Calculated properties

With DD-PBE0 on HSE06 geometries, we obtain for Mo on Al's site in alpha-Al2O3 in R-3c (charge +2, spin 1/2, about C1 symmetry, nucleus: Al with 6 O at 1.84 to 1.96 Å, 3.32 Å from the atom with the most spin) (remark: the isotropic part lacks core polarization) an isotropic ²⁷Al HFCC of 14.7 MHz and a ²⁷Al anisotropic hyperfine constant b (A∥ = a + 2b) of 1.53 MHz.

With DFT-HSE06, we obtain for Ru on Al's site in wurtzite AlN in P63mc (charge 0, spin 1/2, about C1 symmetry, nucleus: Al with 4 N at 1.86 to 1.89 Å, 3.21 Å from the atom with the most spin) (remark: the isotropic part lacks core polarization) an isotropic ²⁷Al HFCC of 23.3 MHz and a ²⁷Al anisotropic hyperfine constant b (A∥ = a + 2b) of 1.61 MHz.